Calculations on Ce on Y's site in cubic Y2O3 (Ia-3) (on the 8a site with 6 O neighbours at a mean 2.28 Å) with HSE06 yield a nearest-neighbor Ce-O distance (charge state +1) of 2.24 angstrom, an off-center displacement of Ce (charge state +1) of 0.00 angstrom, a nearest-neighbor Ce-O distance (charge state 0) of 2.37 angstrom, an off-center displacement of Ce (charge state 0) of 0.00 angstrom, a nearest-neighbor Ce-O distance (charge state -1) of 2.38 angstrom and an off-center displacement of Ce (charge state -1) of 0.13 angstrom.
With DD-RSH-CAM, we obtain for Ce on Ga's site in ZnInGaO4 (R3m) a nearest-neighbor Ce-O distance (charge state +1) of 2.11 angstrom, an off-center displacement of Ce (charge state +1) of 0.04 angstrom, a nearest-neighbor Ce-O distance (charge state 0) of 2.20 angstrom and an off-center displacement of Ce (charge state 0) of 0.06 angstrom.
With r²SCAN, we obtain for Ce at the Mg position (Ce_Mg) in magnesia a nearest-neighbor Ce-O distance (charge state +2) of 2.19 angstrom, an off-center displacement of Ce (charge state +2) of 0.01 angstrom, a nearest-neighbor Ce-O distance (charge state +1) of 2.26 angstrom and an off-center displacement of Ce (charge state +1) of 0.00 angstrom.